At the DFT-r2SCAN level, ScPd5Sn in P4/mmm shows a mean Bader charge (Sc) of 1.67 e, a mean Bader charge (Pd) of -0.48 e and a mean Bader charge (Sn) of 0.75 e.

According to DFT-r2SCAN, LuAuGe in P63mc has an absorption of a small sphere in water (400 to 700 nm) of 8.3 μm²/μm³ and an absorption of a small sphere in water (700 to 1350 nm) of 2.4 μm²/μm³.

According to DFT-r2SCAN, Ba3Ga2N4 in Pnna has a shear modulus of 31.8 GPa, a Young's modulus of 84.1 GPa, a Poisson ratio of 0.32, a density of 6.16 g/cm³, a hydrostatic bulk modulus of 79.0 GPa and a universal anisotropy index of 0.69. In experiments on it, the density is 6.148 g/cm³ (orthorhombic, calculated from X-ray cell).

According to r2SCAN+rVV10, C26H22Br2N2O2 in P-1 has a volume of 10 Å³/atom.

At the DFT-r2SCAN level, Pt2Ag5 in C2/m shows a states at Fermi level with spin-orbit coupling of 0.29 per eV per atom.

At the r2SCAN+rVV10 level, Ba2CeInS5 in Cmc21 shows a nearest neighbours (In–S) of 2.41 Å, a nearest neighbours (Ce–S) of 2.75 Å and a nearest neighbours (Ba–S) of 3.15 Å.

According to r2SCAN+rVV10, BaRuInP in P4/nmm has a states at the Fermi level per eV per atom of its element (Ba 5d) of 0.30, a states at the Fermi level per eV per atom of its element (Ru 4d) of 0.17, a states at the Fermi level per eV per atom of its element (In 5s) of 0.044, a states at the Fermi level per eV per atom of its element (In 5p) of 0.38 and a states at the Fermi level per eV per atom of its element (P 3p) of 0.074.

At the DFT-r2SCAN level, Ca3IrGa2 in Pnma shows a formation energy of -0.5 eV/atom.